Within MACE-MPA-0 (machine-learned potential), Al1 Cu1 Ti2 [P4/mmm] is found to have an arithmetic mean of the Voigt and Reuss shear moduli of 51.50 GPa, an isotropic Young's modulus in the Voigt–Reuss–Hill (VRH) scheme of 134.8 GPa, a C11 of 150.0 GPa, a C12 of 90.20 GPa, a C13 of 103.3 GPa and a C33 of 167.3 GPa.

S [P3121] was studied in PBE, where its arithmetic mean of the Voigt and Reuss shear moduli equals 4.09 GPa, its isotropic Young's modulus in the Voigt–Reuss–Hill (VRH) scheme equals 10.28 GPa, its C11 equals 2.74 GPa, its C12 equals 1.05 GPa and its C13 equals 1.67 GPa. In the lab, S (Fddd) shows a Young's modulus of 19.4 GPa. In the lab, S (orthorhombic, Fddd) shows a shear modulus of 5.3 GPa (single crystal, 298 K, isotropic average).

Co3Au3PdZn [P4mm] was studied in MACE-MPA-0 (machine-learned potential), where its arithmetic mean of the Voigt and Reuss shear moduli equals 56.48 GPa, its isotropic Young's modulus in the Voigt–Reuss–Hill (VRH) scheme equals 150.9 GPa, its C11 equals 229.8 GPa, its C12 equals 98.36 GPa, its C13 equals 132.4 GPa and its C33 equals 195.3 GPa.

Within PET-OMat-S (machine-learned potential), Fe1 Pd1 Pt2 [P4/mmm] (remark: not the ground state) is found to have an arithmetic mean of the Voigt and Reuss shear moduli of 74.65 GPa, an isotropic Young's modulus in the Voigt–Reuss–Hill (VRH) scheme of 197.2 GPa, a C11 of 243.5 GPa, a C12 of 157.0 GPa, a C13 of 149.6 GPa and a C33 of 251.6 GPa.

Hg7 S4 Se3 [R3m] was studied in PET-MAD-S 1.6+D3(BJ) (machine-learned potential), where its arithmetic mean of the Voigt and Reuss shear moduli equals 12.16 GPa, its isotropic Young's modulus in the Voigt–Reuss–Hill (VRH) scheme equals 33.87 GPa, its C11 equals 69.53 GPa, its C12 equals 46.94 GPa, its C13 equals 39.53 GPa and its C33 equals 81.44 GPa.

Mo1 N6 Ta5 [P-6m2] was studied in PET-OMat-S (machine-learned potential), where its arithmetic mean of the Voigt and Reuss shear moduli equals 204.8 GPa, its isotropic Young's modulus in the Voigt–Reuss–Hill (VRH) scheme equals 512.5 GPa, its C11 equals 622.9 GPa, its C12 equals 195.8 GPa, its C13 equals 180.7 GPa and its C33 equals 734.3 GPa.

Within PET-OMat-S (machine-learned potential), Cd4 Hg2 S1 Se5 [P3m1] is found to have an arithmetic mean of the Voigt and Reuss shear moduli of 15.16 GPa, an isotropic Young's modulus in the Voigt–Reuss–Hill (VRH) scheme of 40.85 GPa, a C11 of 66.03 GPa, a C12 of 37.69 GPa, a C13 of 29.92 GPa and a C33 of 74.86 GPa.

Janus SnSSe was studied in PBE+D3(BJ), where its arithmetic mean of the Voigt and Reuss shear moduli equals 21.27 GPa, its isotropic Young's modulus in the Voigt–Reuss–Hill (VRH) scheme equals 53.12 GPa, its C11 equals 113.2 GPa, its C12 equals 30.82 GPa and its C13 equals 15.54 GPa.

Within MACE-MPA-0+D3(BJ) (machine-learned potential), In1 O3 Sc1 [P3m1] is found to have an arithmetic mean of the Voigt and Reuss shear moduli of 31.09 GPa, an isotropic Young's modulus in the Voigt–Reuss–Hill (VRH) scheme of 81.72 GPa, a C11 of 225.0 GPa, a C12 of 106.8 GPa, a C13 of 48.36 GPa and a C33 of 46.43 GPa.

Within PET-MAD-S 1.6+D3(BJ) (machine-learned potential), Al1 B1 N1 P1 [P3m1] is found to have an arithmetic mean of the Voigt and Reuss shear moduli of 120.2 GPa, an isotropic Young's modulus in the Voigt–Reuss–Hill (VRH) scheme of 289.9 GPa, a C11 of 364.9 GPa, a C12 of 73.27 GPa, a C13 of 54.87 GPa and a C33 of 383.6 GPa.

Within SevenNet-l3i5 (machine-learned potential), Ga2 Ge2 Pd3 Pt1 [Pm] is found to have an arithmetic mean of the Voigt and Reuss shear moduli of 22.65 GPa and an isotropic Young's modulus in the Voigt–Reuss–Hill (VRH) scheme of 63.68 GPa.

hexagonal WSi2 [P6422] was studied in PBE, where its arithmetic mean of the Voigt and Reuss shear moduli equals 148.2 GPa, its isotropic Young's modulus in the Voigt–Reuss–Hill (VRH) scheme equals 363.2 GPa, its C11 equals 423.5 GPa, its C12 equals 78.88 GPa, its C13 equals 142.3 GPa and its C33 equals 412.6 GPa. As measured, WSi2 (I4/mmm) has a shear modulus of 204 GPa and a Young's modulus of 468 GPa.

Within rVV10, Ga1 S1 Se1 Tl1 [P-6m2] is found to have an arithmetic mean of the Voigt and Reuss shear moduli of 13.77 GPa, an isotropic Young's modulus in the Voigt–Reuss–Hill (VRH) scheme of 35.76 GPa, a C11 of 65.77 GPa, a C12 of 21.27 GPa, a C13 of 14.11 GPa and a C33 of 43.01 GPa.

Within PBE, Hf2 P2 S1 [P-3m1] is found to have an arithmetic mean of the Voigt and Reuss shear moduli of 27.96 GPa, an isotropic Young's modulus in the Voigt–Reuss–Hill (VRH) scheme of 72.84 GPa, a C11 of 77.59 GPa, a C12 of 42.07 GPa, a C13 of 47.07 GPa and a C33 of 154.4 GPa.

Hf2AlC MAX phase [P63/mmc] was studied in MACE-MPA-0 (machine-learned potential), where its arithmetic mean of the Voigt and Reuss shear moduli equals 94.75 GPa, its isotropic Young's modulus in the Voigt–Reuss–Hill (VRH) scheme equals 233.8 GPa, its C11 equals 267.2 GPa, its C12 equals 81.01 GPa, its C13 equals 86.74 GPa and its C33 equals 275.3 GPa.

Au4 Rb1 Tl6 [P-6m2] was studied in PET-OMat-S (machine-learned potential), where its arithmetic mean of the Voigt and Reuss shear moduli equals 6.31 GPa, its isotropic Young's modulus in the Voigt–Reuss–Hill (VRH) scheme equals 17.82 GPa, its C11 equals 43.53 GPa, its C12 equals 33.49 GPa, its C13 equals 28.67 GPa and its C33 equals 37.47 GPa.

Within SevenNet-0+D3(BJ) (machine-learned potential), N2 O1 Ti2 [Cmc21] is found to have an arithmetic mean of the Voigt and Reuss shear moduli of 24.50 GPa, an isotropic Young's modulus in the Voigt–Reuss–Hill (VRH) scheme of 60.63 GPa, a ν (Hill average) of 0.237, a polycrystalline longitudinal sound velocity of 4.848 km s⁻¹, a transverse wave speed cT in a polycrystalline solid of 2.846 km s⁻¹ and a Debye temperature (elastic) of 378.0 K.

Within PET-OMat-S (machine-learned potential), Co8 Nb1 Ti1 W2 [P3m1] is found to have an arithmetic mean of the Voigt and Reuss shear moduli of 98.04 GPa, an isotropic Young's modulus in the Voigt–Reuss–Hill (VRH) scheme of 254.5 GPa, a C11 of 374.6 GPa, a C12 of 135.1 GPa, a C13 of 129.3 GPa and a C33 of 354.7 GPa.

Within PET-OMat-S (machine-learned potential), Cu3 Fe1 Zr2 [R-3m] is found to have an arithmetic mean of the Voigt and Reuss shear moduli of 42.98 GPa, an isotropic Young's modulus in the Voigt–Reuss–Hill (VRH) scheme of 115.5 GPa, a C11 of 176.3 GPa, a C12 of 113.4 GPa, a C13 of 82.83 GPa and a C33 of 196.6 GPa.

Within SevenNet-l3i5 (machine-learned potential), PdCoSi2 [Pmc21] is found to have an arithmetic mean of the Voigt and Reuss shear moduli of 41.56 GPa, an isotropic Young's modulus in the Voigt–Reuss–Hill (VRH) scheme of 114.6 GPa, a ν (Hill average) of 0.379, a polycrystalline longitudinal sound velocity of 5.588 km s⁻¹, a transverse wave speed cT in a polycrystalline solid of 2.466 km s⁻¹ and a Debye temperature (elastic) of 348.4 K.

Hg4SSe2Te [P3m1] (on the lattice of Cd4SSe2Te) was studied in PET-MAD-S 1.6 (machine-learned potential), where its arithmetic mean of the Voigt and Reuss shear moduli equals 12.25 GPa, its isotropic Young's modulus in the Voigt–Reuss–Hill (VRH) scheme equals 34.05 GPa, its C11 equals 68.34 GPa, its C12 equals 45.33 GPa, its C13 equals 38.72 GPa and its C33 equals 81.79 GPa.

zincite (zinc(II) oxide) was studied in PBE+D3(BJ), where its arithmetic mean of the Voigt and Reuss shear moduli equals 38.97 GPa, its isotropic Young's modulus in the Voigt–Reuss–Hill (VRH) scheme equals 106.8 GPa, its energy relative to zinc blende equals -6.39 meV per atom, its ν (Hill average) equals 0.370 and its polycrystalline longitudinal sound velocity equals 5.811 km s⁻¹. In the lab, it shows a shear modulus of 44.3 GPa, a Young's modulus of 122 GPa (hexagonal, polycrystal, 293 K), a Poisson's ratio of 0.358 (hexagonal, polycrystal, 293 K) and a longitudinal speed of sound of 6.4 km/s (zincite).

O15 Pb5 Sn2 Zr3 [R3m] was studied in MACE-MPA-0 (machine-learned potential), where its arithmetic mean of the Voigt and Reuss shear moduli equals 38.68 GPa, its isotropic Young's modulus in the Voigt–Reuss–Hill (VRH) scheme equals 104.1 GPa, its C11 equals 208.7 GPa, its C12 equals 86.43 GPa, its C13 equals 65.61 GPa and its C33 equals 168.2 GPa.

Ba2 La1 Nb1 O6 [Fm-3m] (lattice parameters set to Ba2LuNbO6 values) was studied in MACE-MPA-0 (machine-learned potential), where its arithmetic mean of the Voigt and Reuss shear moduli equals 65.74 GPa, its isotropic Young's modulus in the Voigt–Reuss–Hill (VRH) scheme equals 177.9 GPa, its C11 equals 371.7 GPa, its C12 equals 116.9 GPa, its C44 equals 40.81 GPa and its ν (Hill average) equals 0.353.